Computed values

Within ωB97M-V//ωB97X-D3(BJ), the gas-phase dissociative ionization e⁻ + 1,4-C6H4(NH2)2 → C6H6N (SMILES Nc1cc[c]cc1) + NH2⁺ + 2 e⁻ (parent molecule: 1,4-diaminobenzene) is found to have a thermochemical threshold at 0 K of 15.56 eV.